We ran r2SCAN on NbMn$_4$Pt (space group F-43m) and found that its net magnetization is 0.00 μB per atom.